First-principles data

Q: What does r²SCAN+D4 give for CdMg₂O₄Zn (No. 156) (remark: doubtful)?
A: The εs is 7.6.